Computed values

r²SCAN predicts that Ca₂FeRhSn₄ (space group Amm2) has a magnetisation of 0.15 T and a spin polarisation at Fermi level of 2 %.